Calculated properties

We ran rVV10 on ZrTiSe3S3 (Pm) and found that its bulk modulus B is 41 GPa.